First-principles data

MoZrN (P4/nmm), (100)-oriented surface, 4.8 Å thin film by r2SCAN+SOC -> DOS within ~0.2 eV of EF 0.933 states/eV per atom
NiSc3C4 (Immm), (100)-oriented surface, 8.5 Å thin film by r2SCAN -> E_surf 2.29 J m⁻²
MgLi2SiSe4 (I-42m) by r2SCAN -> harmonic mean of the directional hole effective masses 1.302 m_0, Hill-averaged shear modulus GH 17.03 GPa, Hill-averaged Young's modulus 44.55 GPa, elastic modulus C11 58.04 GPa, elastic modulus C12 37.22 GPa, elastic modulus C13 28.64 GPa
rhombohedral BFO, Ta incorporated on the Fe sublattice, 1 of 6 replaced by SCAN (remark: doubtful: the moment doesn't fit the electron count, so bands are partly filled on this k-mesh) -> theoretical widest DOS gap near the Fermi level EF 1.730 eV, theoretical electronic gap between occupied and empty levels 0.000 eV
Pd2Sr2Ba (Cmc21), (100)-oriented surface, 4.5 Å thin film by vdW-DF3-opt2 -> DOS within ~0.2 eV of EF 0.763 states/eV per atom
PbGeI4 (C2/m), sheet, 3 layers by HISS+SOC -> theoretical minimum direct band gap 2.565 eV
NpSi3 (P4/mmm), Hf substituting for Np, 1 in 8 by GAM (remark: doubtful) -> net spin magnetisation per cell 3.366 μB
NiZr2P2 (P63/mmc), (10-10)-oriented surface, 13.0 Å thin film by optPBE-vdW (remark: doubtful: it includes the strain energy of another functional's geometry) -> E_surf 2.20 J m⁻²